{"compound": "GdTiO3", "space_group": "Pnma", "system": "(001)-oriented surface, d_slab = 8.0 Å", "method": "r2SCAN+SOC", "remark": "doubtful: the cells may be in different spin or electronic states, so their differences needn't come from the stated change", "total magnetic moment per atom [μB per atom]": 1.47}
{"compound": "orthorhombic cadmium metastannate", "system": "(001)-oriented surface, d_slab = 11.0 Å", "method": "HSE03", "remark": "doubtful: it includes the strain energy of another functional's geometry", "surface energy σ [J/m2]": 1.20}
{"compound": "In2AlBAs4", "space_group": "Amm2", "system": "substitutional Si on the B site, sublattice concentration 1/4", "method": "HSEsol", "remark": "doubtful: a missing or small moment may come from starting with too little spin, or none", "calculated HOMO-LUMO energy gap ΔEHL [eV]": 0.000, "M_tot per cell [μB]": 0.000, "maximum spin magnetic moment on a single atom [μB]": 0.000}
{"compound": "Ru4Al3B2", "space_group": "P4/mmm", "system": "neutral vacant B site, relative to the pure elements, supercell of 36 atoms", "method": "SevenNet-l3i5 (machine-learned potential)", "E_form [eV]": 1.61}
{"compound": "Ag2AuGaF6", "space_group": "C2/m", "system": "neutral interstitial Cu atom, 30-site supercell", "method": "DFT (PBEsol)", "remark": "doubtful", "calculated maximum gap around the Fermi energy [eV]": 0.281}
{"compound": "Hg2Zn2S3Se", "space_group": "Pm", "system": "neutral Hg-on-Zn antisite (next to 2 S and 2 Se), 32-atom cell", "method": "GW (G0W0 from r2SCAN)", "calculated maximum gap around the Fermi energy [eV]": 0.904, "calculated HOMO-LUMO energy gap ΔEHL [eV]": 0.904}
{"compound": "Mg2Ag3Cd3", "space_group": "P-6m2", "system": "neutral Ag on the Mg site (site 2 of 2), 24-site supercell", "method": "DFT (PBEsol)", "remark": "doubtful", "DOS near EF (about ±0.4 eV) [states/eV per atom]": 0.274}
{"compound": "Sr3Ca4", "space_group": "I4/mmm", "method": "DFT (PBEsol)", "volume per atom [Å³ per atom]": 45.0}
{"compound": "TaPt8", "space_group": "I4/mmm", "system": "(110)-oriented surface, d_slab = 11.8 Å", "method": "DFT (r2SCAN)", "work function φ [eV]": 5.35}
{"compound": "LaCrAs2", "system": "(11-20) slab, thickness t ≈ 8 Å (ordered-cell indices), Sm substitution at the outermost La sites", "method": "DFT (PBEsol)", "work function φ [eV]": 3.77}
{"compound": "SrMgAu5", "space_group": "I-4m2", "method": "DFT (PBEsol)", "remark": "without LO-TO splitting", "highest optical phonon frequency at Γ [1/cm]": 284}
{"compound": "InAl2NAs2", "space_group": "I-4m2", "system": "neutral N vacancy, 30-atom cell", "method": "HLE16", "remark": "doubtful: the moment doesn't fit the electron count, so bands are partly filled on this k-mesh", "M_tot per cell [μB]": 0.842, "maximum spin magnetic moment on a single atom [μB]": 0.038}
{"compound": "Cs2Li4AsSb", "space_group": "Pmm2", "system": "neutral Cs vacancy (16-fold site), 32-atom cell", "method": "hybrid DFT (HSE06)", "calculated maximum gap around the Fermi energy [eV]": 1.322, "calculated HOMO-LUMO energy gap ΔEHL [eV]": 0.000}
{"compound": "UNiO4", "space_group": "Imma", "system": "neutral vacant U site, 24-site supercell", "method": "DFT (r2SCAN)", "remark": "doubtful: the moment doesn't fit the electron count, so bands are partly filled on this k-mesh", "M_tot per cell [μB]": 4.667, "maximum spin magnetic moment on a single atom [μB]": 1.101}
{"compound": "Cd3STe2", "space_group": "P3m1", "system": "(11-20)-oriented surface, d_slab = 6.6 Å", "method": "DFT (r2SCAN)", "valence band maximum below the vacuum level [eV]": 5.69}
{"compound": "InGa2B2Sb5", "space_group": "R3m", "system": "(11-20)-oriented surface, d_slab = 8.2 Å", "method": "hybrid DFT (HSE06)", "calculated minimum direct band gap [eV]": 0.890}